DFT results

r2SCAN meta-GGA predicts that TaSmO4 [P2/c] (temperature: 300) has a lattice thermal conductivity κ_L in the c direction at room temperature from the phonon BTE with the r2SCAN functional of 8.49 W m⁻¹ K⁻¹.
r²SCAN+rVV10 gives Tm2PtO2Se2Cl2 [P-3m1] (temperature: 300) a lattice thermal conductivity κ_L in the c direction at room temperature from the phonon BTE with the r2SCAN functional of 1.13 W m⁻¹ K⁻¹.
r²SCAN+rVV10 predicts that SnPb3SiS7 [P63] (temperature: 300) has a lattice thermal conductivity κ_L in the c direction at room temperature from the phonon BTE with the r2SCAN functional of 0.97 W m⁻¹ K⁻¹.
As measured, PbTe (Fm-3m) has a thermal conductivity of 2.4 W/(m K) (300 K, bulk, approximate). r²SCAN+rVV10 gives rock-salt PbTe [Fm-3m] (temperature: 300) a lattice thermal conductivity κ_L in the c direction at room temperature from the phonon BTE with the r2SCAN functional of 1.77 W m⁻¹ K⁻¹.